rev-vdW-DF2 run on Ag3Al2GaS6 [P31m] (remark: doubtful: it includes the strain energy of another functional's geometry) finished: formation energy referenced to the P3m1 phases of AgAlS2 and AgGaS2 = 1.663 meV per atom